r2SCAN+rVV10 predicts that an unsupported 6-cation-layer (001) slab cleaved from ferroelectric o-ZrO₂ (Pca21) (polar along c, each face with 2 NH in place of 2 O per 27 Å² surface cell, polarity labels refer to the as-cut slab) (remark: not checked against measurements; the film left that phase as it relaxed, and what it became depends on the search; sensitive to the arrangement of H; the k-mesh can miss a band edge) has an EA of the positively polarized surface of 1.52 eV and an electron affinity E_vac − E_C on the side with negative bound polarization charge of 1.52 eV.

HSE06 on r2SCAN geometries predicts that an In atom (bonded to 5 O; 2.60 Å from the defect) at two interstitial H from a split H2 (charge 0; as one H on metal and a hydroxyl; the metals nearest to either H are Zn at 1.6 Å, Zn at 2.5 Å, In at 2.6 Å, In at 2.6 Å and In at 2.8 Å) in non-crystalline In–Ga–Zn oxide with [In]:[Ga]:[Zn] = 1:1:2 (remark: such values missed their lab check, which had only other elements; a learned potential made the glass) has a ¹¹⁵In C_Q of -131 MHz.

HISS predicts that a missing Si atom close to the SiO₂/Si(111) heterointerface (d = 8.0 Å into Si from interface 1, 4 bonded Si neighbours) (remark: one site in one model; the same calculation in HSE06 missed its lab check) has an ε(+1/0) − E_VBM, Si of 0.31 eV and an ε(0/-2) − E_VBM, Si of 1.12 eV.

B3LYP-D4/C-PCM predicts that the aqueous first transition state for cleaving the Si-O bond of Si(OH)₃-OSi(OH)₃ (a SiO₂ cluster) by acid hydrolysis involving H₃O⁺ (6 further explicit waters, etchant at 1 mol/L, associative path; at this point: Si-O forms) has a Si–O distance to the leaving group of 1.634 Å, an absolute value of the imaginary frequency of 96 cm⁻¹, an interatomic distance r(Si-O) for the developing bond of 2.168 Å and an angle between the forming bond and the leaving-group bond of 84 deg.

binary-encounter-Bethe (BEB) theory on G0W0 levels//ωB97X-D3(BJ) predicts that gaseous ZrCpMe (name: (cyclopentadienyl)(methyl)zirconium) (remark: not checked against measurements) has a total electron-impact ionization cross section Q_ion(8 eV) of 0.863 Å², a total electron-impact ionization cross section Q_ion(10 eV) of 2.17 Å², a total electron-impact ionization cross section Q_ion(12 eV) of 3.85 Å², a total electron-impact ionization cross section Q_ion(15 eV) of 6.68 Å², a total electron-impact ionization cross section Q_ion(20 eV) of 11.3 Å² and a total electron-impact ionization cross section Q_ion(30 eV) of 17.4 Å².

rev-vdW-DF2 gives the band of the Al-O stretch of O bonded to Al and two Hf (mixed with the skeletal bend at Hf bonded to C and six O; one mode per cell) at the reacting site after the step O-H* + AlMe3 → O-AlMe2* + CH4 on hydroxylated monoclinic HfO2(-111), with 2.3 terminal OH and 2.3 bridging OH per nm² (1.3 nm² cell) (remark: such values missed their lab check in r2SCAN+rVV10; the product may have lower forms) a harmonic wavenumber of 765 cm⁻¹.

r2SCAN+rVV10 gives polar orthorhombic (Pca21) ZrO₂ with Ba on 3.12% of the cation sites and Nb on 6.25% of the cation sites (unstressed, one Zr₂₉Nb₂BaO₆₄ SQS, uniform polarization inversion, SA-type oxygen displacement across the cation planes, Pbcm structure on the path) (remark: this method missed its lab check; real films switch at far lower fields) an ideal coercive field from the steepest point of the switching energy profile, forward of 13.3 MV/cm and a backward intrinsic coercive field (maximum-slope estimate from the switching path) of 14.1 MV/cm.

r2SCAN with semicore states gives an O atom (bonded to 3 In at 2.02 to 2.10 Å) in amorphous In-Zn oxide (In:Zn = 5:1) (defect-free, quenched sample 4) (remark: such values missed their lab check; a learned potential made the glass) a ¹⁷O NMR quadrupolar coupling parameter C_Q of 4.94 MHz.

r²SCAN predicts that GaSb (gallium antimonide) (No. 216) ((111)[112̄] shear with a fixed superimposed hydrostatic pressure of 4 GPa, other stresses relaxed to their hydrostatic values, stress and strain in excess of the hydrostatic preload) has a minimum acoustic wave modulus ρv_min² (21% shear strain) of 3.0 GPa.

TASK gives N on O's site near the interface of amorphous HfO2 on amorphous InGa3Zn2O8 (5.5 Å into the amorphous HfO2 from interface 1, at a site bonded to 4 Hf) (remark: one site in one model; a metastable level in HSE06; includes a wider rearrangement of the stack; the same calculation in HSE06 missed its lab check) a +3/+2 CTL referenced to the VBM of amorphous InGa₃Zn₂O₈ of 1.62 eV, a +2/+1 CTL referenced to the VBM of amorphous InGa₃Zn₂O₈ of 2.20 eV and a +1/0 CTL referenced to the VBM of amorphous InGa₃Zn₂O₈ of 1.50 eV.

rev-vdW-DF2 gives Co(acac)3 adsorbed on Si-terminated CoSi2(111) precovered with 2.0 acac per nm² (1.49 nm² cell, acac: acetylacetonate) a longest intra-adsorbate C-C bond length of 1.51 Å, a longest Co-O bond length in the adsorbate of 1.90 Å and a length of the C–O bond in the adsorbed state of 1.28 Å.

harmonic transition-state theory on r2SCAN+rVV10//rev-vdW-DF2 predicts that the dissociation of adsorbed NH₃ into NH₂* and H* on Ru(101̄5) carrying 0.6 p-cymene per nm² (1.69 nm² cell, cymene: p-cymene) (remark: the same calculation in rev-vdW-DF2 missed its lab check on clean surfaces' barriers; the barrier may be too high, as the path starts above the reactants' lowest state; the search may have missed a lower arrangement of the layer) has a log10(k_f/s⁻¹) at 200 °C of 4.5, a log10(k_f/s⁻¹) at 300 °C of 5.9, a log10(k_f/s⁻¹) at 400 °C of 6.9 and a log₁₀(k_−1/s⁻¹), reverse step, per site with θ = 1 for each reacting adsorbate, T = 300 °C of -2.2.

HSE06 on r2SCAN geometries predicts that an O atom (bonded to 4 Ga; to 3 Ga without the defect; 3.25 Å from the defect) at interstitial H (charge -1; as a hydroxyl; nearest metals Ga at 2.4 Å, Ga at 2.5 Å, Ga at 2.7 Å, Ga at 3.3 Å and Ga at 3.3 Å) in amorphous Ga₂O₃ (a-Ga₂O₃) (remark: such values missed their lab check; a learned potential made the glass; metals trap two of the electrons; includes a lasting rearrangement of the glass) has a ¹⁷O NMR quadrupolar coupling parameter C_Q of 3.44 MHz.

r²SCAN predicts that the C vacancy paired with vanadium incorporated on the Si sublattice in 4H-silicon carbide (hexagonal (h) C site and quasicubic (k) Si site, spin moment 0 μB (q = -1) and 1 μB (q = -2), metastable at q = -1) (remark: may be a broken-symmetry spin state; such energies were too low in their lab check) has a vertical luminescence energy for conduction-band electron capture, initial defect charge -1 of 0.32 eV, a vertical photoionisation energy for electron release from charge state -2 of 1.03 eV, an E_em for hole capture at q = -2 (vertical, if radiative) of 1.57 eV and a vertical absorption energy for exciting a valence band electron to the defect at charge -1 of 2.29 eV.

PBEsol on r2SCAN geometries gives interstitial Pt in NbN (P-6m2) (remark: not checked against measurements; it pushes an atom of N off its site) a Pt defect formation energy (reference: elemental bulk Pt) of 11.47 eV.

GGA-PBEsol gives layered perovskite Sr₅Ti₄O₁₃ (Ruddlesden-Popper type) with Ca occupying 1 of the Sr sites in every 2 formula units (σ = 0, SG P1, aristotype RP axes, a ≤ b) (remark: not checked against measurements; the cell is polar, so this may be a frozen ferroelectric's response; includes local shifts around the defects) an ionic polarization P_ion (nominal charges) of 3.3 μC/cm².